First-principles data

crystal & theory & transition-state energy referenced to the vapour-phase reactant [eV] \\
\hline
the reaction SiCl3F* → SiCl2F* + Cl* on Ni/Si-terminated NiSi(010) (axes b < a < c) & RPBE//rev-vdW-DF2 & 1.16 \\